First-principles data

At the r²SCAN+rVV10 level, Cl3 Ho1 Tb1 (space group C2/m, monoclinic) shows a m*_DOS (electrons) of 3.0 m_e, an electron effective density of states (Nc) at room temperature of 1.3e+20 cm⁻³, an energy separation between the two lowest conduction bands of 0.10 eV, a hole mass of 2.5 m_e, a hole DOS effective mass of 5.8 m_e and an effective density of states for holes at room temperature of 3.5e+20 cm⁻³.
At the r²SCAN+rVV10 level, Au1 Ga1 P1 Sr2 (space group P2₁/m, monoclinic) shows a wavelength of the dip in R(λ) of 610 nm and a R_min at the reflectivity dip of 30 %.
According to r²SCAN+rVV10, Ag2 Al1 Ga1 Te4 (space group I-4, tetragonal) has a modulus of rigidity (G) of 17.2 GPa, an E of 46.2 GPa, a Poisson's ratio σ of 0.34, a volumetric mass density of 5.66 g/cm^3, an inverse volume compressibility of 49.6 GPa and an elastic anisotropy (universal index) of 0.82.
At the r2SCAN level, Cu1 F6 Mg1 Rb1 (space group Imma, orthorhombic) shows a ΔE to next VB (same spin) of 0.15 eV.
At the r2SCAN level, B2 Pu1 Tc1 (space group Pnma, orthorhombic) shows a ħω_p of 1.62 eV, a root-mean-square Fermi velocity of 1.81 ×10⁵ m/s, a product of electrical resistivity ρ and carrier mean free path λ of 36.3 ×10⁻¹⁶ Ω m², a minimum plasma frequency of 1.10 eV, a maximum Drude plasma frequency of 1.83 eV and a figure of merit ρλ along the optimal transport axis of 29.3 ×10⁻¹⁶ Ω m².
At the r²SCAN shifted to the HSE06 gap level, Ge1 Ir2 Na2 S6 (space group C2/m, monoclinic) shows a calculated absorption threshold measured from the band-gap energy of 0.07 eV, an energy at which direct absorption first reaches 10 per micrometre of 2.83 eV, a direct absorption coefficient at 589 nm of 0.00 per μm and an ideal solar cell efficiency η (thickness L = 0.5 μm, direct absorption) of 9.6 %.
At the r2SCAN level, Y3Mg3Ir2Cu (space group P-62m) shows an atomic volume of 20.6 Å^3/atom.
At the r²SCAN shifted to the HSE06 gap level, Cd1 F8 Rb6 (space group Fm-3m, cubic) shows an energy at which direct absorption first reaches 10 per micrometre of 7.92 eV, a direct absorption coefficient at 589 nm of 0.00 per μm and an ideal solar cell efficiency η (thickness L = 0.5 μm, direct absorption) of 0.0 %.